crystal	symmetry	case	method	remark	result
Al3Ga3As4Sb2	Cm	-	PET-OMat-S (machine-learned potential)	-	cell volume per atom 25.7 Å³ per atom
ReMo₂TiS₈	Pmm2, #25	Se_S center (next to 2 Mo and 1 Ti), site fraction 1/16	PBE+D3(BJ)	-	substitution energy E_sub 0.54 eV
TaScBa₂O₆	P4/mmm, #123	v_O⁰ center (next to 2 Sc), 30-atom supercell, referenced to the pure elements	DFT (PBEsol)	doubtful: it includes the strain energy of another functional's geometry	defect formation enthalpy ΔHf 5.52 eV
Al₂GaN₃	P3m1, #156	v_N⁰ center (site 4 of 6), 48-atom supercell, referenced to the pure elements	PBEsol+D3	doubtful: it includes the strain energy of another functional's geometry	defect formation enthalpy ΔHf 6.31 eV